compound & symmetry & expt. & functional & formation energy [eV per atom] \\
\hline
Ba2Bi2O7 & R-3m & - & r2SCAN+rVV10 & -1.84 \\
monoclinic Ga₂S₃ & - & formation enthalpy -516.3 kJ/mol, or -1.07 eV/atom (298 K) & r2SCAN+rVV10 & -0.82 \\